Computed values

* PtZn2Au in P4/mmm: optB86b-vdW (remark: doubtful: it includes the strain energy of another functional's geometry) mixing enthalpy with respect to P4/mmm PtAu3 and P4/mmm PtZn3 -218.9 meV per atom
* Zr2TiNbN4 in P3m1: WC average DOS within approximately ±0.2 eV of the Fermi level 0.417 states/eV per atom
* cubic CuInY2 in Fm-3m, no. 225: hybrid DFT (HSE06) cell volume per atom 24.4 Å³/atom
* orthorhombic Al6AsSb5 in Pmm2, no. 25: DFT (r2SCAN) lowest q = 0 optical phonon frequency ν_opt (minus sign if imaginary) 52.16 cm^-1, average lattice thermal conductivity at 300 K 38.80 W/(m K), κl,avg (300 K, no isotope scattering) 40.06 W/(m K)